Relaxed structures from a DFT study of a Ga vacancy near the interface of pseudomorphic In0.5Ga0.5As on InP(001)

They can include metastable forms and reference structures, such as a clean host or a free molecule. Learned potentials proposed many of the starting structures, and made any amorphous part.

A periodic cell (As56Ga23In72P40, charge -2, net moment 1 μB), relaxed in HSE06:
191
Lattice="11.8138 0 0 0 11.8138 0 0 0 35.5036" pbc="T T T"
As 4.376 1.565 0.746
As 10.283 1.565 0.746
As 1.53 4.343 0.746
As 7.437 4.343 0.746
As 4.376 7.471 0.746
As 10.283 7.471 0.746
As 7.437 10.25 0.746
As 1.53 10.25 0.746
In 0 0 2.198
In 5.906 0 2.198
Ga 2.953 2.953 2.228
Ga 8.86 2.954 2.227
In -0.001 5.907 2.198
In 5.907 5.907 2.198
Ga 2.953 8.861 2.227
Ga 8.86 8.86 2.227
As 1.597 1.462 3.678
As 7.504 1.463 3.676
As 4.309 4.445 3.676
As 10.216 4.445 3.678
As 1.597 7.37 3.676
As 7.504 7.37 3.678
As 4.309 10.352 3.678
As 10.216 10.352 3.676
In 5.906 2.953 5.145
In 11.812 2.953 5.147
In 0 8.861 5.145
In 5.908 8.862 5.147
Ga 2.953 0 5.168
Ga 8.86 0 5.165
Ga 2.953 5.907 5.165
Ga 8.86 5.907 5.168
As 4.322 1.476 6.619
As 10.228 1.472 6.618
As 1.584 4.433 6.616
As 7.49 4.431 6.618
As 4.322 7.381 6.616
As 10.229 7.383 6.618
As 1.583 10.339 6.619
As 7.491 10.342 6.618
In 5.907 0.002 8.117
Ga 8.857 2.949 8.092
Ga 2.951 2.955 8.091
In 0 5.907 8.112
In 5.906 5.907 8.113
Ga 2.954 8.86 8.091
Ga 8.862 8.865 8.092
In 11.813 11.812 8.117
As 1.592 1.489 9.56
As 7.496 1.488 9.567
As 4.312 4.421 9.561
As 10.225 4.414 9.553
As 1.593 7.393 9.561
As 7.495 7.4 9.553
As 4.314 10.326 9.56
As 10.224 10.326 9.567
Ga 2.953 0 11.039
Ga 8.86 0 11.048
Ga 2.953 5.907 11.04
Ga 8.86 5.907 11.018
In 11.809 2.947 11.063
In 5.899 2.954 11.068
In 0.007 8.86 11.068
In 5.91 8.867 11.063
As 4.32 1.452 12.512
As 10.227 1.464 12.506
As 1.584 4.445 12.508
As 7.484 4.468 12.489
As 10.236 7.346 12.489
As 4.322 7.369 12.508
As 7.492 10.35 12.506
As 1.585 10.362 12.513
Ga 2.936 2.935 13.969
Ga 8.808 2.941 13.96
In 5.916 5.921 14.031
In 11.804 5.893 14.032
Ga 2.969 8.879 13.969
Ga 8.911 8.873 13.96
In 5.957 0.044 14.051
In 11.762 11.771 14.051
As 4.322 4.383 15.441
As 10.218 4.371 15.444
As 1.584 7.431 15.441
As 7.502 7.442 15.444
As 7.628 1.433 15.482
As 1.556 1.51 15.451
As 4.35 10.304 15.45
As 10.091 10.381 15.482
Ga 2.953 0 16.849
In 5.976 2.895 16.915
Ga 2.953 5.907 16.889
Ga 8.86 5.907 16.851
In 11.744 8.92 16.916
In 11.709 2.854 17.046
In 6.011 8.96 17.046
As 10.059 1.185 18.195
As 7.662 10.63 18.194
As 1.52 4.503 18.334
As 4.387 7.311 18.334
As 4.395 1.356 18.351
As 7.47 4.506 18.358
As 10.25 7.308 18.358
As 1.511 10.459 18.351
In 8.958 2.876 19.842
In 8.763 8.939 19.841
In 11.725 0.105 19.878
In 2.963 2.942 19.881
In 5.913 5.902 19.93
In 11.807 5.912 19.93
In 2.944 8.873 19.881
In 5.996 11.71 19.877
P 1.469 1.494 21.389
P 7.378 1.495 21.37
P 4.438 4.406 21.393
P 10.341 4.41 21.395
P 1.469 7.409 21.393
P 7.38 7.405 21.394
P 4.438 10.321 21.388
P 10.342 10.32 21.371
In 2.954 0 22.826
In 8.86 0 22.81
In 2.953 5.907 22.833
In 8.86 5.907 22.832
In 5.921 2.938 22.858
In 0.007 2.959 22.867
In 5.9 8.856 22.866
In 11.8 8.877 22.858
P 4.426 1.47 24.34
P 10.332 1.47 24.334
P 1.485 4.44 24.346
P 7.388 4.434 24.34
P 4.422 7.374 24.346
P 10.333 7.381 24.34
P 1.481 10.344 24.34
P 7.388 10.345 24.334
In 11.812 0.003 25.797
In 2.957 2.953 25.802
In 8.863 2.951 25.797
In 5.908 5.903 25.802
In 11.812 5.911 25.802
In 2.95 8.862 25.802
In 8.857 8.864 25.797
In 5.908 11.812 25.797
P 1.475 1.477 27.29
P 7.383 1.476 27.288
P 4.432 4.43 27.293
P 10.338 4.431 27.289
P 1.475 7.385 27.293
P 7.382 7.384 27.289
P 4.432 10.338 27.29
P 10.337 10.339 27.288
In 2.953 0 28.755
In 8.86 0 28.755
In 0 2.954 28.754
In 5.909 2.952 28.755
In 2.953 5.907 28.757
In 8.86 5.907 28.755
In 5.907 8.86 28.754
In 11.812 8.863 28.755
P 4.425 1.484 30.239
P 10.332 1.484 30.239
P 1.481 4.423 30.24
P 7.389 4.423 30.239
P 4.425 7.391 30.24
P 10.331 7.391 30.24
P 1.481 10.331 30.239
P 7.388 10.33 30.239
In 0 0.001 31.692
In 5.907 0 31.692
In 2.954 2.953 31.727
In 8.861 2.954 31.728
In 0 5.908 31.692
In 5.907 5.907 31.692
In 2.953 8.861 31.728
In 8.86 8.861 31.728
P 1.471 1.456 33.191
P 7.378 1.456 33.191
P 4.436 4.452 33.191
P 10.343 4.452 33.191
P 1.471 7.363 33.191
P 7.377 7.363 33.191
P 4.436 10.358 33.191
P 10.343 10.359 33.191
In 0 2.954 34.645
In 5.907 2.954 34.645
In 0 8.861 34.645
In 5.907 8.86 34.645
In 2.953 0 34.692
In 8.86 0 34.692
In 2.953 5.907 34.692
In 8.86 5.907 34.692

A periodic cell (As56Ga23In72P40, charge -3), relaxed in HSE06:
191
Lattice="11.8138 0 0 0 11.8138 0 0 0 35.5036" pbc="T T T"
As 4.375 1.564 0.746
As 10.283 1.564 0.747
As 1.529 4.344 0.746
As 7.436 4.344 0.746
As 4.376 7.471 0.747
As 10.283 7.47 0.746
As 1.53 10.251 0.746
As 7.437 10.25 0.747
In 0 0 2.203
In 5.906 0.001 2.203
Ga 2.952 2.953 2.231
Ga 8.859 2.955 2.231
In -0.001 5.907 2.203
In 5.907 5.908 2.203
Ga 2.953 8.861 2.231
Ga 8.86 8.86 2.231
As 1.596 1.463 3.68
As 7.503 1.465 3.678
As 4.309 4.444 3.678
As 10.215 4.444 3.679
As 1.597 7.371 3.678
As 7.504 7.371 3.679
As 10.217 10.35 3.678
As 4.309 10.351 3.68
Ga 2.953 0 5.175
Ga 8.86 0 5.17
In 5.905 2.954 5.156
In 11.81 2.952 5.155
Ga 2.953 5.907 5.171
Ga 8.86 5.907 5.175
In 0.001 8.86 5.156
In 5.909 8.863 5.155
As 4.321 1.474 6.623
As 10.228 1.468 6.621
As 1.582 4.434 6.618
As 7.489 4.433 6.622
As 4.323 7.38 6.618
As 10.23 7.381 6.622
As 1.585 10.34 6.623
As 7.491 10.346 6.62
In 5.908 0.004 8.131
Ga 8.854 2.945 8.101
Ga 2.947 2.954 8.103
In -0.001 5.904 8.127
In 5.907 5.91 8.127
Ga 2.959 8.86 8.103
Ga 8.865 8.87 8.101
In 11.812 11.81 8.131
As 1.588 1.49 9.568
As 7.496 1.489 9.576
As 4.311 4.419 9.563
As 10.223 4.405 9.556
As 1.595 7.395 9.562
As 7.497 7.41 9.556
As 4.318 10.325 9.568
As 10.223 10.325 9.576
Ga 2.953 5.907 11.05
Ga 8.86 5.907 11.018
Ga 2.953 0 11.053
Ga 8.86 0 11.074
In 11.792 2.931 11.089
In 5.894 2.955 11.084
In 0.012 8.859 11.084
In 5.927 8.884 11.088
As 4.323 1.443 12.52
As 10.212 1.46 12.539
As 1.58 4.44 12.503
As 7.482 4.48 12.483
As 10.238 7.334 12.482
As 4.327 7.374 12.503
As 1.583 10.371 12.52
As 7.508 10.354 12.539
Ga 2.93 2.93 13.969
Ga 8.748 2.937 13.989
In 5.911 5.923 14.038
In 11.809 5.891 14.038
Ga 2.977 8.884 13.969
Ga 8.972 8.876 13.988
In 5.993 0.092 14.091
In 11.727 11.722 14.091
As 1.548 1.496 15.444
As 4.301 4.391 15.436
As 10.207 4.372 15.441
As 1.605 7.423 15.435
As 7.513 7.442 15.44
As 4.359 10.318 15.443
As 7.673 1.422 15.551
As 10.047 10.391 15.551
In 5.975 2.899 16.837
In 11.746 8.915 16.837
Ga 2.953 0 16.858
Ga 2.953 5.907 16.866
Ga 8.86 5.907 16.863
In 11.703 2.849 17.034
In 6.018 8.965 17.033
As 10.062 1.183 18.21
As 7.659 10.632 18.208
As 4.401 1.374 18.336
As 1.518 4.503 18.325
As 7.452 4.5 18.346
As 4.389 7.311 18.324
As 10.268 7.314 18.346
As 1.505 10.44 18.336
In 8.944 2.882 19.822
In 8.777 8.933 19.822
In 11.739 0.098 19.861
In 2.964 2.941 19.859
In 5.918 5.904 19.912
In 11.803 5.91 19.912
In 2.943 8.874 19.859
In 5.982 11.717 19.86
P 1.474 1.495 21.384
P 7.373 1.496 21.368
P 4.437 4.409 21.386
P 10.337 4.409 21.389
P 1.47 7.406 21.386
P 7.384 7.407 21.388
P 4.433 10.32 21.384
P 10.348 10.319 21.368
In 2.954 0 22.816
In 8.86 0 22.792
In 5.919 2.94 22.845
In 0.005 2.957 22.85
In 2.953 5.907 22.818
In 8.86 5.908 22.819
In 5.902 8.858 22.85
In 11.802 8.874 22.845
P 4.426 1.471 24.338
P 10.332 1.469 24.33
P 1.484 4.439 24.341
P 7.387 4.435 24.338
P 4.423 7.375 24.341
P 10.334 7.38 24.338
P 1.481 10.344 24.338
P 7.389 10.346 24.33
In 11.811 0.002 25.788
In 2.956 2.953 25.792
In 8.863 2.951 25.787
In -0.001 5.91 25.793
In 5.908 5.905 25.793
In 2.951 8.862 25.792
In 8.858 8.864 25.787
In 5.91 11.812 25.788
P 1.474 1.477 27.288
P 7.384 1.476 27.287
P 4.432 4.43 27.291
P 10.338 4.43 27.288
P 1.475 7.384 27.291
P 7.382 7.385 27.288
P 4.432 10.338 27.288
P 10.337 10.339 27.287
In 2.953 0 28.748
In 0 2.954 28.749
In 5.908 2.952 28.748
In 8.86 5.907 28.748
In 5.907 8.861 28.749
In 11.812 8.862 28.748
In 8.86 0 28.75
In 2.953 5.907 28.751
P 4.425 1.484 30.238
P 10.332 1.484 30.239
P 1.481 4.423 30.239
P 7.389 4.424 30.238
P 4.425 7.391 30.239
P 10.332 7.391 30.238
P 1.481 10.331 30.238
P 7.388 10.33 30.239
In 0 0.001 31.69
In 5.906 0 31.69
In 2.953 2.953 31.725
In 8.86 2.954 31.726
In -0.001 5.907 31.689
In 5.907 5.907 31.689
In 2.953 8.861 31.725
In 8.86 8.861 31.726
P 1.471 1.456 33.19
P 7.377 1.456 33.19
P 4.436 4.452 33.19
P 10.343 4.452 33.19
P 1.471 7.363 33.19
P 7.377 7.363 33.19
P 4.436 10.358 33.19
P 10.342 10.358 33.19
In -0.001 2.954 34.646
In 5.906 2.954 34.646
In 0 8.861 34.646
In 5.907 8.861 34.646
In 2.953 0 34.693
In 8.86 0 34.693
In 2.953 5.907 34.693
In 8.86 5.907 34.693

A periodic cell (As56Ga23In72P40, charge +2, net moment 1 μB), relaxed in HSE06:
191
Lattice="11.8138 0 0 0 11.8138 0 0 0 35.5036" pbc="T T T"
As 4.374 1.541 0.76
As 10.282 1.538 0.764
As 1.53 4.316 0.761
As 7.436 4.316 0.761
As 4.375 7.447 0.762
As 10.281 7.447 0.759
As 1.529 10.223 0.761
As 7.437 10.222 0.762
Ga 2.95 2.922 2.231
Ga 8.855 2.92 2.231
In 5.901 5.874 2.198
In 11.809 5.876 2.194
Ga 2.949 8.829 2.23
Ga 8.857 8.825 2.23
In 5.903 11.783 2.194
In 11.81 11.779 2.201
As 1.601 1.419 3.689
As 7.504 1.419 3.691
As 4.31 4.407 3.692
As 10.217 4.409 3.686
As 1.598 7.325 3.688
As 7.507 7.325 3.69
As 4.311 10.318 3.686
As 10.219 10.306 3.693
In 5.904 2.906 5.135
In 11.813 2.91 5.127
In -0.001 8.806 5.139
In 5.904 8.817 5.125
Ga 2.949 5.861 5.161
Ga 8.86 5.857 5.16
Ga 2.958 11.771 5.161
Ga 8.86 11.764 5.157
As 4.328 1.426 6.637
As 10.236 1.423 6.618
As 1.587 4.37 6.628
As 7.499 4.371 6.629
As 4.326 7.338 6.621
As 10.239 7.315 6.637
As 1.592 10.283 6.623
As 7.492 10.278 6.627
Ga 2.953 2.899 8.083
Ga 8.863 2.879 8.069
In 5.903 5.849 8.078
In 11.811 5.82 8.109
Ga 2.956 8.804 8.07
Ga 8.863 8.795 8.066
In 0.014 11.766 8.082
In 5.917 11.758 8.097
As 10.225 10.279 9.542
As 1.598 1.42 9.582
As 7.513 1.419 9.581
As 10.244 4.29 9.586
As 4.323 4.365 9.562
As 1.598 7.323 9.552
As 7.51 7.313 9.558
As 4.31 10.282 9.57
In 5.909 2.893 11.027
Ga 2.957 5.844 11.001
Ga 8.848 5.771 10.97
In 0.017 8.825 10.982
In 5.904 8.791 10.995
Ga 2.964 11.774 11.038
Ga 8.908 11.763 11.01
In -0.001 2.815 11.11
As 10.274 7.247 12.409
As 4.346 1.416 12.532
As 7.508 4.342 12.526
As 1.587 4.382 12.493
As 4.348 7.299 12.478
As 1.591 10.268 12.502
As 7.487 10.331 12.495
As 10.264 1.27 12.645
Ga 8.589 8.491 13.596
Ga 2.946 2.91 13.935
Ga 2.987 8.795 13.892
Ga 8.9 2.869 13.969
In 0.011 5.832 13.992
In 5.898 5.823 13.976
In 5.904 11.757 14.05
In 0.033 11.563 14.186
As 4.28 4.383 15.444
As 10.208 4.377 15.44
As 1.592 7.402 15.374
As 7.479 7.389 15.439
As 4.259 10.291 15.437
As 1.576 1.473 15.453
As 7.485 1.491 15.534
In 0.059 9.05 16.727
Ga 2.961 0.038 16.892
In 11.808 2.947 16.933
Ga 2.938 5.926 16.883
Ga 8.902 5.93 16.861
In 5.902 8.913 16.912
As 8.957 11.784 16.861
In 5.882 3.012 17.014
As 10.305 7.467 18.2
As 4.361 7.339 18.346
As 1.51 10.497 18.343
As 4.336 1.435 18.387
As 10.178 1.449 18.405
As 1.502 4.555 18.356
As 7.436 4.616 18.361
As 7.427 10.543 18.362
In 11.787 6.025 19.897
In 2.924 8.892 19.916
In 8.88 8.909 19.894
In 11.774 0.02 19.982
In 5.863 0.1 20.02
In 2.913 3.008 19.95
In 8.776 3.059 19.984
In 5.877 5.967 19.987
P 1.424 1.54 21.403
P 4.419 4.452 21.415
P 10.338 4.506 21.371
P 1.448 7.447 21.4
P 7.372 7.475 21.381
P 10.318 10.347 21.423
P 4.41 10.354 21.397
P 7.358 1.551 21.453
In 2.92 0.039 22.877
In 8.845 0.035 22.906
In 5.873 3.004 22.949
In 11.782 3.02 22.903
In 2.93 5.946 22.883
In 8.841 5.966 22.873
In 5.891 8.905 22.913
In 11.798 8.893 22.927
P 4.412 7.413 24.349
P 4.394 1.498 24.361
P 10.32 1.52 24.352
P 1.462 4.473 24.356
P 7.379 4.487 24.355
P 10.315 7.411 24.363
P 1.466 10.377 24.359
P 7.368 10.377 24.365
In 11.796 0.037 25.843
In 2.927 2.982 25.849
In 8.84 2.989 25.846
In 5.888 5.942 25.846
In 2.939 8.888 25.845
In 5.882 0.029 25.85
In 11.793 5.934 25.85
In 8.84 8.889 25.852
P 1.46 1.498 27.311
P 7.367 1.501 27.303
P 4.418 4.452 27.302
P 10.325 4.451 27.31
P 1.464 7.405 27.305
P 7.369 7.405 27.311
P 4.417 10.357 27.31
P 10.326 10.363 27.303
In 2.936 0.014 28.793
In 8.843 0.017 28.788
In 5.889 2.97 28.789
In 11.796 2.968 28.794
In 2.938 5.922 28.79
In 8.844 5.922 28.794
In 5.891 8.876 28.794
In 11.799 8.877 28.787
P 4.416 1.491 30.256
P 10.32 1.49 30.257
P 1.472 4.43 30.256
P 7.378 4.429 30.256
P 4.415 7.396 30.256
P 10.324 7.399 30.254
P 1.471 10.336 30.257
P 7.38 10.338 30.255
In 5.894 0.001 31.716
In 11.8 0 31.715
In 5.894 5.907 31.716
In 11.801 5.908 31.715
In 2.941 2.954 31.753
In 8.846 2.953 31.753
In 2.94 8.86 31.753
In 8.848 8.861 31.751
P 1.464 1.447 33.206
P 7.371 1.447 33.208
P 4.429 4.443 33.207
P 10.337 4.442 33.207
P 1.465 7.354 33.207
P 7.372 7.354 33.206
P 4.43 10.35 33.207
P 10.336 10.35 33.207
In 5.897 2.94 34.657
In 11.804 2.938 34.658
In 2.944 5.892 34.705
In 8.85 5.891 34.704
In 5.898 8.845 34.657
In 11.804 8.846 34.656
In 2.943 11.799 34.705
In 8.851 11.798 34.706

A periodic cell (As56Ga23In72P40, charge -1), relaxed in HSE06:
191
Lattice="11.8138 0 0 0 11.8138 0 0 0 35.5036" pbc="T T T"
As 4.375 1.569 0.749
As 10.282 7.476 0.75
As 7.436 10.252 0.75
As 10.282 1.568 0.752
As 1.53 4.346 0.75
As 7.436 4.345 0.751
As 4.374 7.474 0.753
As 1.528 10.253 0.751
In 5.901 0 2.195
In 11.807 -0.001 2.201
Ga 2.95 2.955 2.228
Ga 8.855 2.953 2.23
In 5.901 5.905 2.199
In 11.809 5.907 2.196
Ga 2.947 8.861 2.229
Ga 8.855 8.86 2.228
As 1.592 1.462 3.682
As 7.496 1.459 3.682
As 4.303 4.445 3.685
As 10.211 4.447 3.682
As 1.589 7.368 3.683
As 7.498 7.367 3.682
As 4.302 10.354 3.681
As 10.207 10.351 3.684
In 5.897 2.947 5.145
In 11.807 2.953 5.143
In 5.897 8.859 5.14
In 11.801 8.856 5.145
Ga 2.943 5.905 5.169
Ga 8.851 5.903 5.167
Ga 2.944 11.812 5.168
Ga 8.844 11.807 5.17
As 4.312 1.472 6.628
As 10.216 1.473 6.615
As 1.573 4.43 6.629
As 7.482 4.425 6.623
As 4.312 7.384 6.621
As 10.216 7.379 6.627
As 1.571 10.336 6.622
As 7.473 10.331 6.632
Ga 2.944 2.949 8.094
Ga 8.849 2.942 8.088
In 5.894 5.903 8.103
In 11.798 5.904 8.116
Ga 8.84 8.847 8.1
Ga 2.938 8.857 8.089
In 5.884 11.803 8.123
In 11.793 11.81 8.103
As 1.567 1.483 9.559
As 7.489 1.475 9.565
As 4.307 4.421 9.565
As 10.21 4.406 9.567
As 1.58 7.392 9.567
As 7.482 7.369 9.579
As 4.281 10.322 9.58
As 10.204 10.325 9.561
In 5.907 2.955 11.048
Ga 2.941 5.902 11.033
Ga 8.844 5.868 11.048
In 11.802 8.868 11.048
Ga 2.901 11.809 11.045
Ga 8.839 11.797 11.037
In 11.81 2.954 11.062
In 5.877 8.84 11.052
As 4.28 1.485 12.473
As 10.225 1.451 12.507
As 1.578 4.45 12.52
As 10.24 7.338 12.481
As 4.293 7.354 12.52
As 7.464 10.334 12.493
As 1.522 10.367 12.548
As 7.489 4.404 12.552
Ga 8.828 8.787 13.9
In 5.823 11.797 13.949
Ga 8.906 2.92 14.007
Ga 2.946 2.961 13.975
In 5.883 5.885 14.026
In 11.81 5.905 14.036
Ga 2.912 8.859 13.96
In 11.777 0.051 14.095
As 7.474 1.389 15.429
As 7.486 7.397 15.418
As 4.291 10.286 15.418
As 10.095 10.282 15.43
As 1.611 1.542 15.499
As 4.324 4.376 15.489
As 10.244 4.402 15.493
As 1.562 7.441 15.48
Ga 8.854 5.942 16.88
Ga 3.054 6.018 16.91
In 6.247 9.233 16.901
As 8.336 11.323 16.889
Ga 2.996 11.804 16.876
In 5.935 2.891 16.996
In 11.748 8.892 17.005
In 0.054 3.009 17.059
As 10.244 1.362 18.223
As 4.565 7.494 18.255
As 4.546 1.185 18.425
As 7.471 4.52 18.366
As 1.633 4.616 18.398
As 10.089 7.454 18.438
As 1.536 10.464 18.367
In 11.773 0.102 19.905
In 3.056 2.901 19.892
In 8.956 2.921 19.865
In 5.924 5.974 19.91
In 11.77 6 19.939
In 3.016 8.882 19.869
In 8.501 9.214 19.89
In 6.277 11.428 19.901
P 7.421 1.466 21.342
P 1.509 1.511 21.388
P 4.481 4.434 21.369
P 10.362 4.442 21.392
P 1.501 7.442 21.372
P 7.384 7.433 21.414
P 4.48 10.318 21.403
P 10.333 10.358 21.356
In 2.994 0.017 22.832
In 5.952 2.939 22.829
In 2.966 5.913 22.82
In 8.883 5.936 22.84
In 0 8.899 22.838
In 8.905 0.039 22.851
In 0.037 2.984 22.863
In 5.893 8.841 22.913
P 4.46 1.492 24.33
P 10.371 1.505 24.348
P 7.409 4.439 24.322
P 1.506 4.457 24.342
P 10.358 7.407 24.333
P 1.498 10.362 24.323
P 7.408 10.359 24.331
P 4.416 7.363 24.365
In 0.026 0.015 25.804
In 5.931 0.01 25.801
In 2.98 2.965 25.801
In 8.88 2.973 25.806
In 0.016 5.929 25.803
In 5.924 5.897 25.805
In 2.952 8.873 25.807
In 8.875 8.881 25.801
P 1.498 1.491 27.288
P 7.401 1.49 27.289
P 4.448 4.436 27.298
P 10.356 4.45 27.289
P 1.485 7.397 27.299
P 7.397 7.391 27.28
P 4.444 10.35 27.282
P 10.356 10.353 27.288
In 5.918 8.867 28.749
In 2.969 0.009 28.758
In 8.874 0.01 28.758
In 0.015 2.965 28.754
In 5.922 2.957 28.763
In 2.966 5.916 28.761
In 8.871 5.919 28.758
In 0.006 8.873 28.763
P 4.437 1.49 30.244
P 10.345 1.495 30.238
P 1.492 4.432 30.242
P 7.401 4.433 30.241
P 4.437 7.401 30.239
P 10.34 7.401 30.244
P 1.493 10.341 30.24
P 7.398 10.337 30.235
In 0.008 0.008 31.694
In 5.916 0.002 31.695
In 2.961 2.959 31.731
In 8.869 2.96 31.73
In 0.006 5.913 31.695
In 5.914 5.913 31.693
In 2.961 8.867 31.729
In 8.864 8.867 31.731
P 1.476 1.462 33.194
P 7.385 1.461 33.192
P 4.442 4.458 33.193
P 10.348 4.457 33.195
P 1.477 7.369 33.193
P 7.382 7.368 33.194
P 4.441 10.363 33.195
P 10.348 10.365 33.192
In 0.002 2.956 34.648
In 5.909 2.955 34.645
In 0.001 8.864 34.645
In 5.907 8.861 34.648
In 2.955 0.003 34.694
In 8.863 0.003 34.694
In 2.955 5.91 34.693
In 8.861 5.909 34.694

A periodic cell (As56Ga23In72P40, charge -1), relaxed in HSE06:
191
Lattice="11.8138 0 0 0 11.8138 0 0 0 35.5036" pbc="T T T"
As 4.374 1.565 0.745
As 10.281 1.566 0.745
As 1.528 4.343 0.745
As 7.436 4.343 0.745
As 4.374 7.473 0.745
As 10.281 7.472 0.745
As 1.528 10.25 0.745
As 7.435 10.25 0.745
In 5.905 0.001 2.193
In 11.812 0.001 2.193
Ga 2.951 2.954 2.223
Ga 8.858 2.955 2.223
In 5.905 5.908 2.192
In 11.811 5.908 2.192
Ga 2.952 8.862 2.223
Ga 8.858 8.861 2.223
As 1.595 1.462 3.676
As 7.503 1.462 3.675
As 4.308 4.446 3.675
As 10.214 4.446 3.676
As 1.595 7.369 3.675
As 7.503 7.369 3.675
As 4.308 10.354 3.676
As 10.214 10.354 3.675
In 5.905 2.954 5.136
In 11.811 2.953 5.138
In 5.907 8.863 5.138
In 11.812 8.862 5.136
Ga 2.952 0.001 5.161
Ga 8.859 0.001 5.162
Ga 2.952 5.908 5.159
Ga 8.858 5.908 5.161
As 4.322 1.478 6.616
As 10.228 1.476 6.617
As 1.583 4.431 6.614
As 7.489 4.431 6.615
As 4.321 7.384 6.614
As 10.227 7.386 6.615
As 1.581 10.338 6.616
As 7.489 10.34 6.617
In 0 0 8.107
In 5.904 0.002 8.106
Ga 2.952 2.955 8.083
Ga 8.857 2.953 8.085
In 5.905 5.908 8.1
In 11.812 5.908 8.099
Ga 2.952 8.861 8.082
Ga 8.861 8.864 8.086
As 1.594 1.488 9.559
As 7.494 1.488 9.561
As 4.312 4.426 9.557
As 10.224 4.421 9.552
As 1.591 7.392 9.557
As 7.493 7.396 9.554
As 4.309 10.329 9.557
As 10.222 10.331 9.562
Ga 2.953 0.001 11.036
Ga 8.858 0.003 11.037
In 0 2.954 11.046
Ga 2.951 5.909 11.032
Ga 8.86 5.907 11.019
In 5.903 8.864 11.046
In 5.901 2.957 11.052
In 0.003 8.862 11.051
As 4.325 1.461 12.511
As 10.231 1.472 12.494
As 1.586 4.446 12.504
As 7.479 4.46 12.495
As 4.316 7.373 12.504
As 10.237 7.357 12.492
As 7.485 10.348 12.494
As 1.58 10.358 12.51
In 5.953 0.03 14.04
Ga 2.938 2.937 13.967
Ga 8.83 2.941 13.959
In 5.913 5.925 14.021
In 11.803 5.896 14.02
Ga 2.965 8.881 13.967
Ga 8.891 8.879 13.956
In 11.764 11.787 14.039
As 1.557 1.515 15.446
As 4.323 4.389 15.437
As 10.221 4.381 15.44
As 1.578 7.431 15.438
As 7.494 7.442 15.44
As 4.344 10.305 15.448
As 7.615 1.439 15.475
As 10.095 10.387 15.473
Ga 2.95 0.004 16.844
Ga 8.856 5.912 16.846
In 5.969 2.903 16.942
Ga 2.95 5.91 16.91
In 11.742 8.921 16.935
In 11.714 2.865 17.038
In 6.001 8.954 17.04
As 10.056 1.187 18.155
As 7.654 10.635 18.159
As 4.392 1.355 18.349
As 1.515 4.504 18.337
As 4.384 7.316 18.337
As 1.506 10.466 18.345
As 7.472 4.511 18.358
As 10.243 7.313 18.355
In 8.967 2.87 19.846
In 8.746 8.949 19.845
In 11.712 0.109 19.884
In 2.958 2.943 19.897
In 5.909 5.904 19.946
In 11.804 5.917 19.944
In 2.94 8.878 19.896
In 6 11.708 19.887
P 1.459 1.494 21.385
P 7.38 1.495 21.362
P 4.434 4.407 21.394
P 10.337 4.411 21.392
P 1.464 7.413 21.393
P 7.375 7.41 21.392
P 4.437 10.325 21.386
P 10.331 10.326 21.361
In 2.948 0.004 22.834
In 8.856 0.004 22.822
In 2.949 5.91 22.844
In 8.856 5.91 22.838
In 5.92 2.937 22.864
In 0.003 2.962 22.877
In 5.895 8.858 22.877
In 11.793 8.883 22.864
P 4.423 1.473 24.336
P 10.329 1.473 24.334
P 1.48 4.442 24.346
P 7.385 4.436 24.336
P 4.418 7.377 24.346
P 10.328 7.384 24.336
P 1.476 10.347 24.336
P 7.384 10.347 24.334
In 5.904 0.001 25.803
In 11.809 0.005 25.804
In 2.954 2.955 25.808
In 8.859 2.954 25.803
In 5.905 5.904 25.808
In 11.808 5.915 25.807
In 2.945 8.865 25.808
In 8.853 8.865 25.803
P 1.473 1.479 27.288
P 7.379 1.478 27.287
P 4.429 4.432 27.292
P 10.335 4.434 27.287
P 1.471 7.387 27.292
P 7.379 7.385 27.287
P 4.427 10.34 27.288
P 10.334 10.341 27.287
In 2.95 0.003 28.758
In 8.857 0.003 28.758
In 5.905 2.954 28.759
In 11.811 2.957 28.756
In 2.95 5.909 28.76
In 8.857 5.91 28.758
In 5.903 8.862 28.756
In 11.808 8.865 28.759
P 4.422 1.485 30.238
P 10.329 1.486 30.237
P 1.478 4.425 30.238
P 7.386 4.425 30.238
P 4.422 7.393 30.238
P 10.328 7.393 30.238
P 1.478 10.333 30.238
P 7.385 10.332 30.237
In 5.904 0.001 31.692
In 11.81 0.003 31.692
In 2.951 2.955 31.728
In 8.858 2.955 31.728
In 5.904 5.909 31.692
In 11.81 5.909 31.692
In 2.95 8.863 31.728
In 8.857 8.863 31.728
P 1.468 1.457 33.189
P 7.375 1.457 33.189
P 4.433 4.453 33.189
P 10.34 4.453 33.189
P 1.468 7.364 33.189
P 7.375 7.364 33.189
P 4.433 10.36 33.189
P 10.34 10.36 33.189
In 5.904 2.955 34.643
In 11.811 2.955 34.643
In 5.904 8.862 34.643
In 11.811 8.862 34.643
In 2.951 0.002 34.69
In 8.858 0.002 34.69
In 2.951 5.908 34.69
In 8.858 5.908 34.69
